Calculated properties

Crystal & Space group & Functional & Average QTAIM atomic volume of C [Å^3] & Average QTAIM atomic volume of H [Å^3] & Average QTAIM atomic volume of O [Å^3] & Average QTAIM atomic volume of N [Å^3] \\
\hline
C$_9$H$_{12}$N$_2$O$_6$ & P1 & r²SCAN+rVV10 & 6.6 & 4.5 & 15.8 & 13.4 \\